{"formula": "rhombohedral Ga2O8V3", "sg": "R-3m", "xc": "r2SCAN+rVV10", "density [g/cm³]": 5.09, "energy above competing phases [meV/atom]": 63, "cohesive energy [eV/atom]": 5.80}
{"formula": "orthorhombic CaGa2S4", "sg": "Cccm", "xc": "r2SCAN", "density [g/cm³]": 3.29, "energy above competing phases [meV/atom]": 18, "cohesive energy [eV/atom]": 4.10}
{"formula": "orthorhombic AsBiCa3", "sg": "Pmmn", "xc": "r2SCAN+rVV10", "density [g/cm³]": 4.44, "energy above competing phases [meV/atom]": -5, "cohesive energy [eV/atom]": 3.68}
{"formula": "orthorhombic CuGa", "sg": "Pnma", "xc": "r2SCAN", "density [g/cm³]": 8.05, "energy above competing phases [meV/atom]": 63, "cohesive energy [eV/atom]": 3.42, "states at Fermi level [per eV per atom]": 0.23}
{"formula": "tetragonal AlO4Sr2", "sg": "I4/mmm", "xc": "r2SCAN", "density [g/cm³]": 4.91, "energy above competing phases [meV/atom]": 60, "cohesive energy [eV/atom]": 5.56, "states at Fermi level [per eV per atom]": 0.32}
{"formula": "trigonal CaCu18P18Sr17", "sg": "P-3m1", "xc": "HSE06", "density [g/cm³]": 4.78, "energy above competing phases [meV/atom]": 2}
{"formula": "monoclinic O11Sr4V4", "sg": "C2", "xc": "r2SCAN", "density [g/cm³]": 4.93, "energy above competing phases [meV/atom]": -1, "cohesive energy [eV/atom]": 5.97}
{"formula": "orthorhombic Ge6Mn6U", "sg": "Immm", "xc": "r2SCAN", "density [g/cm³]": 8.67, "energy above competing phases [meV/atom]": 53, "cohesive energy [eV/atom]": 3.90, "states at Fermi level [per eV per atom]": 0.61}
{"formula": "Ga2Ti7O6", "sg": "C2/m", "xc": "r2SCAN", "density [g/cm³]": 5.34, "energy above competing phases [meV/atom]": -12, "cohesive energy [eV/atom]": 6.04, "states at Fermi level [per eV per atom]": 0.34}
{"formula": "hexagonal Pd5Sr", "sg": "P6/mmm", "xc": "r2SCAN+rVV10", "density [g/cm³]": 9.39, "energy above competing phases [meV/atom]": -5, "cohesive energy [eV/atom]": 4.39, "states at Fermi level [per eV per atom]": 0.85, "experimental value": "density 9.266 g/cm³ (Cu5Ca type)"}
{"formula": "tetragonal Ca5Si3", "sg": "I4/mcm", "xc": "PBEsol", "density [g/cm³]": 2.27, "energy above competing phases [meV/atom]": -7, "states at Fermi level [per eV per atom]": 0.48, "experimental value": "density 2.22 g/cm³ (Cr5B3 type, single crystal, X-ray density)"}
{"formula": "trigonal GeInSe3", "sg": "P-31m", "xc": "r2SCAN+rVV10", "density [g/cm³]": 5.50, "energy above competing phases [meV/atom]": -41, "cohesive energy [eV/atom]": 3.48}